Calculated properties

When BaNi<sub>2</sub>Sn<sub>2</sub> (C2/m, monoclinic) is calculated with r2SCAN meta-GGA, the DOS(E<sub>F</sub>) (with SOC) is 0.53 per eV per atom.